hydrogen-terminated silicon (110) with one hydrogen atom on every surface atom, band of the Si-H stretch of SiH bonded to three Si (12 modes per cell), A_cell = 1.3 nm² / rev-vdW-DF2 / average length of the stretching bonds: 1.508 angstrom
α-cristobalite SiO2(101) slab bearing 4.9 single silanols (≡Si-OH) per square nanometer of surface, band of the Si-O stretch of O bonded to Hf and Si (one mode per cell) at the reacting site after the step O-H* + Hf(OMe)4 → O-Hf(OMe)3* + MeOH, A_cell = 1.6 nm² / rev-vdW-DF2 (remark: the product may have lower forms) / average length of the stretching bonds: 1.615 angstrom